First-principles data

harmonic transition-state theory on RPBE//rev-vdW-DF2 run on reaction Mo(PhEt)2* → Mo(cyclo[C(CHCH3)CHCHCHCHCH])(PhEt)* + H* on Mo(321), PhEt: ethylbenzene (remark: close to its periodic image, so may depend on the cell's size) finished: log10 of the site-normalized backward rate constant in s⁻¹ at unit coverages, 300 °C = 5.7
r²SCAN ΔSCF on r²SCAN+rVV10 geometries run on clean (10-10)-oriented GaN surface, surface Ga atom (bonded to 4 N, and to Hf of the adsorbate; 1.2 Å below the adsorbate-free surface's top heavy atom) beside the adsorbed product of the step HfCl4 → HfCl3* + Cl*, coverage 1.01 per nm² (remark: its lab check passed, but had no case like this; the product may have lower forms) finished: XPS chemical shift of Ga 2p3/2 from the substrate component = 0.51 eV, ΔBE_initial(Ga 2p3/2) vs. substrate peak = 0.64 eV, relaxation contribution to the Ga 2p3/2 chemical shift with respect to the substrate peak = -0.13 eV